Calculated properties

formula & symmetry & system & theory & remark & result & experimental value \\
\hline
orthorhombic FeB & #63 & under biaxial strain of +2.4% in the (001) plane & hybrid DFT (HSE06) & doubtful: the cells may be in different spin or electronic states, so their differences needn't come from the stated change & total magnetic moment per atom 1.44 μ_B/atom & unstrained FeB (Pnma): saturation moment per atom 0.56 μB (extrapolated to 0 K) \\
Ba2AuN & R3m & - & SCAN & doubtful: it includes the strain energy of another functional's geometry & ΔH_f -0.74 eV per atom & - \\
trigonal KNaZn2As2 & #164 & - & WC & - & calculated minimum direct energy gap 0.395 eV & - \\
orthorhombic Cs4Cd2SnSi & #38 & - & DFT (r2SCAN) & - & hole conductivity effective mass (directional harmonic mean) 0.697 m_e & - \\
cubic Fr2NaGaF6 & #225 & - & DFT (r2SCAN) & - & lowest optical-branch frequency at the BZ center (negative for an imaginary mode) 65.47 cm⁻¹ & - \\
Cd4HgSSeTe3 & Cm & - & DFT (r2SCAN) & - & atomic volume 31.8 Å^3/atom & - \\
rhombohedral Mg2Hg3S4Se & #160 & - & TASK & - & effective mass of electrons 0.15 m_e & - \\
L12 PtPd3 & - & - & hybrid DFT (HSE06) & without LO-TO splitting & highest phonon wavenumber at q = 0 (without LO–TO splitting) 219 cm⁻¹ & - \\